First-principles data

PET-OMat-S (machine-learned potential) run on chalcopyrite BeSiAs₂ finished: enthalpy of formation = -0.22 eV per atom
hybrid DFT (HSE06) run on ZrVRu2 (Fm-3m) finished: enthalpy of formation = -0.47 eV per atom
r2SCAN+D3(BJ) run on Mg₆HfO₈ (Fm3̄m) (remark: doubtful: it includes the strain energy of another functional's geometry) finished: enthalpy of formation = -3.07 eV per atom
SCAN+rVV10 run on Co₄FeRu₃ (Im3̄m) finished: enthalpy of formation = 0.07 eV per atom
LAK run on Pt3Cu2 (P-3m1) (remark: doubtful: it includes the strain energy of another functional's geometry) finished: enthalpy of formation = -0.15 eV per atom
r2SCAN+D3(BJ)-ATM run on KNaSb₂O₄ (C2) (remark: doubtful: it includes the strain energy of another functional's geometry) finished: enthalpy of formation = -1.65 eV per atom
DFT (r2SCAN) run on SrPdMg (P6̄m2) finished: enthalpy of formation = -0.43 eV per atom
hybrid DFT (HSE06) run on In₂NBi (P4/nmm) finished: enthalpy of formation = 0.36 eV per atom
MACE-MPA-0 (machine-learned potential) run on Ba3SeTe2 (P-3m1) finished: enthalpy of formation = -1.89 eV per atom
OFR2 run on Zr₃NbTi₄Ge₄ (Amm2) (remark: doubtful: it includes the strain energy of another functional's geometry) finished: enthalpy of formation = -0.71 eV per atom
DFT (LDA) run on NbTiSi4 (Amm2) (remark: doubtful: it includes the strain energy of another functional's geometry) finished: enthalpy of formation = -0.58 eV per atom
hybrid DFT (HSE06) run on CrGa₂ (P6/mmm) finished: enthalpy of formation = 0.02 eV per atom
DFT-PBEsol run on NbNiPt (C2/c) finished: enthalpy of formation = -0.51 eV per atom
RPA@r2SCAN run on In3AlN3As (P3m1) finished: enthalpy of formation = -0.18 eV per atom
LAK run on Hf2SiGe (Amm2) finished: enthalpy of formation = -0.64 eV per atom
MACE-MPA-0+D3(BJ) (machine-learned potential) run on CsIrTe₂ (P6₃/mmc) finished: enthalpy of formation = -0.46 eV per atom